Calculated properties

We ran HISS on a Si dangling bond (backed by two O and one Si) with As in place of the Si near the interface of SiO2 on Si0.75Ge0.25(110) strained to Si (1.4 Å from interface 1 on the amorphous SiO₂ side) (remark: one site in one model; not checked against measurements) and found that its passivation reaction energy (negative if exothermic) exchanging atoms with grey As and Si (Fermi level at mid-gap of Si0.75Ge0.25) is 1.29 eV.

When a substitutional As at the Si dangling-bond site (three N neighbours) near the interface between Si₃N₄ and the polar faces of Al₀.₂₅Ga₀.₇₅N (a-Si₃N₄/Al₀.₂₅Ga₀.₇₅N(0001̄) N-face, interface 2, 1.0 Å into the a-Si₃N₄) is calculated with HISS (remark: one site in one model; not checked against measurements), the passivation reaction energy (negative if exothermic) exchanging atoms with grey As and Si (Fermi level at mid-gap of Al0.25Ga0.75N) is 2.51 eV.